Computed values

formula & case & functional & remark & result \\
\hline
Ru(0001) with 1.0×10¹⁴ F/cm² on its terrace & etch step *RuOF2 + *F → RuOF3(g) (the Ru is an adatom, and takes F from the terrace), 1.01 nm² cell & r2SCAN+rVV10 & not checked against measurements; a structure isn't fully relaxed & E$_a$ 0.61 eV; reverse reaction barrier with an intermediate as the initial state 0.21 eV \\
bare Cu(111) slab & reaction Et2S2 → C2H5S* + C2H5S* (Et2S2 = diethyl disulfide), 0.88 nm² cell & optB88-vdW//r2SCAN+rVV10 & r2SCAN+rVV10 missed its lab check on barriers; crowded by its periodic images & ΔE‡ (from the adsorbed state) 0.19 eV; apparent activation energy relative to the separated reactants -1.01 eV \\
clean Si(001)-(2×1) surface & reaction BH3(g) → BH2* + H* (dissociative adsorption) at the two atoms of one dimer (bare Si and bare Si), 2.36 nm² cell & rev-vdW-DF2//r2SCAN+rVV10 & r2SCAN+rVV10 missed its lab check on barriers & transition-state energy relative to the adsorbed state 0.07 eV; TS energy vs. separated reactants -1.88 eV; E$_a$,rev 0.04 eV \\
a-Si$_3$N$_4$ with 4.3 NH$_2$/nm² and 4.3 NH/nm² & reaction N-H* + HfCl4 → N-HfCl3* + HCl, 1.16 nm² cell & r2SCAN+rVV10 & this method missed its lab check on barriers; its edge-sharing tetrahedra may be unusually reactive; one patch of a glass that a learned potential made; the slab has a lower form & ΔE‡ (from the adsorbed state) 0.79 eV; apparent activation energy relative to the separated reactants -1.29 eV \\
α-cristobalite SiO$_2$(101) with 4.9 single Si-OH groups per nm² & reaction O-BCl2* + NH3 → O-BCl(NH2)* + HCl (co-reactant's ligand exchange; following O-H* + BCl3 → O-BCl2* + HCl; the grafted B is bonded to one O of the surface), 1.63 nm² cell & ωB97M-V//r2SCAN+rVV10 with a CCSD(T) cluster correction & r2SCAN+rVV10 missed its lab check on barriers & transition-state energy relative to the adsorbed state 1.09 eV; TS energy vs. separated reactants -0.41 eV \\
clean Si(001)-2×1 with one P atom at the nearest top-layer site of the same type, not bonded to the site & reaction GeH4(g) → GeH3* + H* (dissociative adsorption) at the two atoms of one dimer (bare Si and bare Si), 2.36 nm² cell & rev-vdW-DF2//r2SCAN+rVV10 & r2SCAN+rVV10 missed its lab check on barriers & transition-state energy relative to the adsorbed state 0.35 eV; TS energy vs. separated reactants -0.01 eV; E$_a$,rev 2.22 eV \\
OH-terminated amorphous Ta$_2$O$_5$ (4.7 OH nm⁻²) & reaction O-H* + HfCpCl3 → O-HfCl3* + CpH (HfCpCl3 = trichloro(cyclopentadienyl)hafnium), 1.27 nm² cell & ωB97M-V//r2SCAN+rVV10 & r2SCAN+rVV10 missed its lab check on barriers; includes a surface proton's move; one patch of a glass that a learned potential made; other bonds change too; the slab has a lower form & ΔE‡ (from the adsorbed state) 1.52 eV \\
bare (100) face of TiN & reaction Ru(EtCp)(dmpd) → Ru(EtCp)* + dmpd* (Ru(EtCp)(dmpd) = (2,4-dimethylpentadienyl)(ethylcyclopentadienyl)ruthenium), 1.16 nm² cell & RPBE//r2SCAN+rVV10 & r2SCAN+rVV10 missed its lab check on barriers; a higher saddle may lie on the way; crowded by its periodic images; its electronic state is in doubt & ΔE‡ (from the adsorbed state) 2.32 eV \\
OH-terminated amorphous Al$_2$O$_3$ (7.2 OH nm⁻²) & reaction C3H9OSi* + H* → C3H10OSi at a full inhibitor layer of (dimethylamino)trimethylsilane (bound by SiMe3(NMe2) + H* → SiC3H9* + C2H7N; 2.7 per nm²), 1.11 nm² cell & rev-vdW-DF2//r2SCAN+rVV10 & r2SCAN+rVV10 missed its lab check on layers' densities and losses; one patch of a glass that a learned potential made; the slab has a lower form & E$_a$ 0.49 eV; heat of reaction at the DFT energy level (ΔE), to adsorbed products 0.39 eV; energy change of reaction, with the gaseous product released from the surface 1.56 eV; desorption energy E$_{des}$ of the gas-phase product 1.17 eV \\
hydroxylated monoclinic HfO$_2$(-111) surface with 2.3 terminal and 2.3 bridging OH groups per nm² & reaction Hf(NMe2)4 → Hf(NMe2)3* + NMe2* (with further changes of bonds; Hf(NMe2)4 = tetrakis(dimethylamido)hafnium), 1.31 nm² cell & optB88-vdW//r2SCAN+rVV10 & r2SCAN+rVV10 missed its lab check on barriers & ΔE‡ (from the adsorbed state) 0.69 eV; apparent activation energy relative to the separated reactants -2.09 eV \\
otherwise H-saturated 4H-SiC(000-1) & reaction NH3(g) → NH2* + H* (dissociative adsorption) at two neighbouring top atoms (bare C and bare C), 0.98 nm² cell & rev-vdW-DF2//r2SCAN+rVV10 & r2SCAN+rVV10 missed its lab check on barriers; a spin crossing wasn't calculated & transition-state energy relative to the adsorbed state 0.02 eV; TS energy vs. separated reactants -1.22 eV; E$_a$,rev 1.87 eV \\
H$_{12}$Si$_{108}$ model of a-Si:H with 10% H & reaction Si-Si + H2O → Si-OH + H-Si of one molecule with one Si-Si bond, at one 2.43 Å bond picked for a low transition state and for a low product, with the attacked Si bonded to 4 Si, and the leaving Si to 4 Si at angles of 62°, 91° and 119° to the bond & r2SCAN on r2SCAN+rVV10 geometries & barely checked against measurements; a learned potential made the glass; probably about 0.2 eV too low, to judge by coupled cluster on molecules; the highest of 2 saddles & E$_{TS}$ − E(lowest state of the molecule beside the bond) 0.54 eV \\